Calculated properties

HISS gives Si on Zn's site with added H near the interface of amorphous Al2O3 on ZnO(11-20) (2.4 Å into the ZnO from interface 1) (remark: one site in one model; not checked against measurements) a passivation reaction energy (negative if exothermic) exchanging atoms with H2 molecules (Fermi level at mid-gap of ZnO) of -0.54 eV. HISS predicts that the near-interfacial Pt_Si defect with H incorporated in SiO2-on-Si(001) (located in Si, interface 1 at a distance of 3.6 Å) (remark: one site in one model; not checked against measurements) has a passivation reaction energy (negative if exothermic) exchanging atoms with H2 molecules (Fermi level at mid-gap of Si) of -0.05 eV.